At the HSE06 level, interstitial H near the interface of orthorhombic Hf0.5Zr0.5O2(100) on amorphous Al2O3 (1.4 Å into the orthorhombic Hf0.5Zr0.5O2 from interface 1, bonded to 1 O + 1 Zr at charge +1, bonded to 2 Hf + 1 Zr at charge -2) (remark: one site in one model; one charge is only metastable; this method missed its lab check; includes rebonding) shows an unrelaxed -2 → -1 transition level above the valence band of orthorhombic Hf0.5Zr0.5O2 of 4.72 eV, a structural relaxation energy after vertical charging, q = -2 to q = -1 of 1.18 eV and a mass-weighted distortion ΔQ (-1/-2) of 9.0 amu^½ Å.